tetragonal spinel Cr2FeO4 by a test of r2SCAN+U's magnetic order (no splitting calculated) => mean altermagnetic splitting in HSE06 0.000 eV
MnGeO4 in #109 by r2SCAN+U (remark: not an altermagnet) => spin polarisation of a current along its best direction 0.00 %, largest altermagnetic splitting 0.00 eV, mean altermagnetic splitting 0.000 eV
Ni4Cr3V9 in #131 by DFT (r2SCAN) => energy of formation -0.11 eV/atom
ZrMgY2Te6 in #43, NSP calculation by r2SCAN+rVV10 => volume 32.6 Å³/atom
InZn2Co in #63 by DFT (r2SCAN) => energy of formation 0.09 eV/atom
Pd7CoNb in #44 by DFT (r2SCAN) (remark: the magnetic order is undecided) => largest atomic moment 2.12 μB, magnetisation 0.00 T, size of the spin polarisation at Fermi level 0.00 %, lead of parallel spins over the best other order -3 meV per magnetic atom
AlHgSiSb3 in #6 by r2SCAN+rVV10 => volume 27.6 Å³/atom
RuNbS4 in #1 by r2SCAN+rVV10 (remark: the magnetic order is undecided) => largest atomic moment 0.23 μB, magnetisation 0.01 T, size of the spin polarisation at Fermi level 0.00 %, lead of parallel spins over the best other order -1 meV per magnetic atom
V2Sc2Ba3As2O5 in #139 by DFT (r2SCAN) => density 5.51 g/cm³, energy above competing phases -3 meV/atom, cohesive energy 5.65 eV/atom
Ir3O5 in #6 by DFT (r2SCAN) (remark: the magnetic order is undecided) => net moment 0.01 μB/atom
SiO2 in #87 by DFT (r2SCAN) => bulk modulus 195 GPa; vs experiment: SiO2 (amorphous): bulk modulus 36 GPa
Ni4AlSi3 in P-6m2 by DFT (r2SCAN) => bulk modulus 191 GPa
AuTiP in #156 by r2SCAN+rVV10 => density 8.56 g/cm³, energy above competing phases 295 meV/atom, cohesive energy 4.69 eV/atom, states at Fermi level 0.33 per eV per atom
SnFe3Mg3Ge2 in #59 by DFT (r2SCAN) => volume 17.1 Å³/atom
HoMnFeSi2 in Cccm by DFT (r2SCAN) (remark: 4f moments left out) => net moment 0.00 μB/atom
MgY2O4 in #194 by DFT (r2SCAN) => volume 13.0 Å³/atom
YCo4Al8 in I4/mmm by DFT (r2SCAN) => largest atomic moment 1.11 μB, magnetisation 0.00 T, size of the spin polarisation at Fermi level 0.00 %, lead of parallel spins over the best other order -6 meV per magnetic atom
TiFeP in Pnma by DFT (r2SCAN) => net moment 0.00 μB/atom
GaMnB in #63 by DFT (r2SCAN) => bulk modulus 118 GPa
Cu2OsTi8Te in #2 by HSE06+D3 => density 7.58 g/cm³
Ni5Co in #189 by DFT (r2SCAN) => largest atomic moment 2.09 μB, magnetisation 1.02 T, size of the spin polarisation at Fermi level 77 %, lead of parallel spins over the best other order 65 meV per magnetic atom
AlCu in #198, (201) surface by DFT (PBEsol) => surface energy 1.10 J/m2
VZr2SrN5 in #14 by r2SCAN+rVV10 => calculated band gap 2.16 eV
SnCu4Te4 in #12 by r2SCAN+rVV10 => density 6.94 g/cm³, energy above competing phases 24 meV/atom, cohesive energy 3.45 eV/atom, states at Fermi level 0.46 per eV per atom